Simulation summary

Calculations on an F atom (bonded to 2 Hf of the surface; F-surface Hf 2.04 to 2.53 Å) of the adsorbed product of the step WF5* → WF4* + F* (earlier: WF6 dissociates at its bond to F) on bare monoclinic HfO2(-111) (coverage 0.76 per nm²) with HSE06 ΔSCF on r²SCAN+rVV10 geometries (remark: its lab check passed, but had no case like this; the product may have lower forms) yield a BE(F 1s) relative to E_vac of the surface prior to adsorption (single-line experimental calibration) of 689.18 eV. Calculations on a surface F atom (bonded to Si, and to Zr of the adsorbate; level with the adsorbate-free surface's top heavy atom; one of 2 alike) beside intact adsorbed ZrCl4 on Si(100)-(2×1):F with F–Si–Si–F dimers (at a coverage of 0.85/nm²) with PBEsol ΔSCF on r²SCAN+rVV10 geometries (remark: its lab check passed, but had no case like this; at best metastable, as a reacted form is lower) yield a BE(F 1s) relative to E_vac of the surface prior to adsorption (single-line experimental calibration) of 691.91 eV.